Crystal, Symmetry, System, measured, Functional, Remark, Theoretical band gap E_g [eV]
Y2Ir2In, Immm, -, -, PBEsol+SOC, -, 0.0
BaMg₂Bi₂, I4/mmm, -, -, DFT-PBEsol, -, 0.0
Mg₂ZnCd₃Se₄Te₂, Cm, -, -, HISS, -, 1.9
ScGeTe₃, P3̄1m, -, -, GW (G0W0 from r²SCAN), -, 1.3
Cs₂Cu₂TeSe, Pm, -, -, DD-PBE0, -, 3.3
Ca₅VO₆, C2/m, -, -, r²SCANh, not the ground state, 2.4
MgGeTe₂, R3̄m, -, -, TASK, -, 1.0
CO₂, R3̄m, -, -, rSCAN, -, 7.3
AuNi2Sn, P4/mmm, -, -, HSE12+SOC, -, 0.0
wurtzite BeTe, P6₃mc, under biaxial strain of +1.2% in the (0001) plane, "unstrained BeTe (zinc blende, F-43m): band gap = 2.8 eV (300 K, indirect, optical reflection)", DFT-HSE06, -, 2.9
Nb₂PdSi₂, Immm, +0.75% [100] uniaxial strain, -, HSE12s, -, 0.0
TaAg₂Cu₃, P4mm, -, -, DFT-HSE06, -, 0.0
K₂GeBr₄, C2/m, under biaxial strain of +1% in the (001) plane, -, DFT-HSE06, -, 3.1
Cd₂Zn₃SSe₄, R3m, under biaxial strain of -3% in the (112̄0) plane, -, DFT (LDA), -, 0.6
LaSO₃Cl, P2₁/m, -, -, DFT-HSE06, -, 6.3
Cd₂PCl₂, C2/m, -, -, MS0, -, 2.5
Al₃PAsSb, Cm, -, -, r²SCANh, -, 1.5
Cs2Rb2AuBr3, Cmmm, -, -, GW (G0W0 from r²SCAN), -, 5.7
Au₂Pd₃In, P6̄m2, -, -, vdW-DF-cx, -, 0.0
BeCdGe₂As₄, I4̄, using the BeCdSi₂As₄ cell parameters, -, DFT-HSE06, -, 1.1
zinc-blende CdTe, F4̄3m, -, band gap = 1.56 eV (bulk), DFT-HSE06, -, 1.5
Tl2SCl6, Fm-3m, -, -, DD-r²SCANH, -, 3.2
KNaRb₂Se₂, P4mm, -, -, DFT-r2SCAN, -, 1.9
Fe₂Ni₂Tl, R3̄m, -, -, DFT-HSE06, -, 0.0